DFT results

According to HSE, ordered PbCdSe0.5S0.5Te (space group Pm) has a volume of 28.1 Å³ per atom.